Simulation summary

Task: estimate the RPBE ΔSCF on r²SCAN+rVV10 geometries result for a Cl atom (in Cl4Mo; bonded to Mo, and to Ru of the surface; one of 2 alike) of the adsorbed product of the step MoCl5 → MoCl4* + Cl* on Ru(0001) (clean surface) (adsorbate coverage of 0.99 per nm²) (remark: its lab check passed, but had no case like this; the product may have lower forms).
Answer: Cl 2p3/2 core-electron binding energy (CEBE) from EF on a scale anchored to one measured line 198.59 eV

Q: What does PBEsol ΔSCF on r²SCAN+rVV10 geometries give for a Cl atom (bonded to B; one of 3 alike) of intact adsorbed BCl3 on dried a-SiO2 slab with a free OH coverage of 1.4 nm⁻² and strained Si exposed at the surface (adsorbate coverage of 0.69 per nm²) (remark: its lab check passed, but had no case like this; one small patch, and a learned potential made the glass; the surface is metastable, as it has a lower form; at best metastable, as a reacted form is lower)?
A: The EB(Cl 2p3/2) (adsorbate-free surface E_vac = 0, calibrated to one experimental line) is 204.74 eV.